Calculated properties

monoclinic Cu5Ag4O10 (space group #12)
functional: r2SCAN
calculated band gap: 0.00 eV

rhombohedral Gd3Tl5O12 (space group #148)
functional: r2SCAN
calculated band gap: 0.87 eV